[HSE06] free-standing 2H-MoS2 monolayer with Al at the Mo site (remark: a charge is only barely stable): most stable charge with Fermi level in mid gap = 0.00 e, highest stable charge = 1 e, lowest stable charge = -2 e
[HSE06] N on Se's site beside a vacancy of Se across the layer in free-standing monolayer 2H-WSe2: most stable charge with Fermi level in mid gap = 0.00 e, highest stable charge = 1 e, lowest stable charge = -1 e
[r2SCAN+rVV10] Ru adatom defect in free-standing monolayer WS2 (2H phase): most stable charge with Fermi level in mid gap = 0.00 e